Calculations on AgCaCl5Zn [C2/c] with r2SCAN+rVV10 yield a hole effective mass at 12 degrees from the crystallographic a direction of 3.4 m_0, an effective hole mass parallel to b of 9.9 m_0 and a hole effective mass at 12° from the normal to the ab plane of 13 m_0.
With r2SCAN+rVV10, we obtain for Cs10O3I4 [I4/mmm] a mean atoms-in-molecules (AIM) charge on Cs of 0.77 e, a mean atoms-in-molecules (AIM) charge on O of -1.49 e and a mean atoms-in-molecules (AIM) charge on I of -0.81 e.